Calculated properties

When Fe substituting for Ge at the 90° Shockley partial in Ge (Fd-3m) (Burgers vector 1/6⟨112⟩, line along ⟨110⟩, glide plane (111), core structure: glide set, with the double-period reconstruction, one defect per 16.1 Å of line) is calculated with HSE06 on r²SCAN geometries (remark: the same calculation in r2SCAN missed its lab check in Si; an electronic state is unsure), the binding energy to the dislocation (positive if they attract, Fermi level 0.04 eV above the valence band) is 0.75 eV and the binding energy to the dislocation (positive if they attract, Fermi level 0.61 eV above the valence band) is 0.66 eV. We ran r2SCAN on an O atom (bonded to 4 In; 3.15 Å from the defect) at interstitial H (charge -1; as H on metal; nearest metals Ga at 1.5 Å, In at 2.3 Å, Ga at 3.4 Å, Ga at 3.7 Å and Zn at 3.8 Å) in amorphous In-Ga-Zn oxide (In:Ga:Zn = 3:2:1) (remark: such values missed their lab check; a learned potential made the glass; usually not the lowest form at this charge; includes a lasting rearrangement of the glass) and found that its quadrupole coupling C_Q of ¹⁷O is -2.80 MHz and its field-gradient asymmetry η is 0.59. When *CH3CH2I → *CH3CHI + *H on C6H6*-precovered Mo(110), 1.7 C6H6* nm⁻² (cell cross-section 1.75 nm^2) is calculated with RPBE//rev-vdW-DF2 (remark: the clean surface's value is doubtful; only an estimate, as no saddle converged; a reactant or product has no intact minimum; the clean surface's cell may differ in width; further bonds break past the saddle), the energy of the transition state less that on the clean surface, both relative to the gas is 0.30 eV. We ran r2SCAN on zinc-blende-type GaN alloyed with Mg and Ta at cation fractions of 4.17% and 2.08%, respectively (stress-free, Ga45Mg2TaN48 SQS supercell, one configuration) (remark: not checked against measurements) and found that its lattice constant a is 4.515 Å.